Simulation summary

Nb2NiAl8 in P4/mmm | HSE06 hybrid DFT | bulk modulus: 130 GPa
VTeSe in P2/m | HSE06+D3(BJ) | D(E) averaged from about 0.4 eV below to about 0.4 eV above EF: 0.229 states/eV per atom | electron spin polarization in an energy window around EF: 41.70 % | maximum local spin moment: 1.748 μB
FeB2O4 in C2/c | GGA-PBEsol (remark: not the ground state) | total magnetic moment per atom: 0.6 Bohr magnetons per atom
CaPtSn in P4/nmm | MACE-MPA-0 (machine-learned potential) | volume: 25 Å3/atom
TaAu in P4/nmm, uniaxial strain ε = -2.4% along [100] | HSE06 hybrid DFT (remark: without LO-TO splitting) | highest phonon wavenumber at q = 0 (without LO–TO splitting): 186 cm-1
NaRbK2OI2 in I4mm | r2SCAN meta-GGA | me*: 0.36 m_e
Sn3SSe5 in R3 | rVV10 (remark: without LO-TO splitting) | highest phonon wavenumber at q = 0 (without LO–TO splitting): 260 cm-1
IrRh2Al3 in P4/mmm | HSE06 hybrid DFT | lowest zone-centre optic mode frequency (negative when imaginary): 104.8 cm-1
ordered Hf0.5Ti1.5C in Pm | HSEsol | D(E) averaged from about 0.2 eV below to about 0.2 eV above EF: 0.473 states/eV per atom
Ga2AlPAs2 in I-4m2 | BEEF-vdW | lowest zone-centre optic mode frequency (negative when imaginary): 82.25 cm-1
Ni2CuSi in I4/mmm | r2SCAN meta-GGA | formation energy: -0.3 eV atom⁻¹
CdGaSbTe in R3m, +2.25% (0001) biaxial strain, out-of-plane dimension fixed | SevenNet-0 (machine-learned potential) | lowest zone-centre optic mode frequency (negative when imaginary): 36.97 cm-1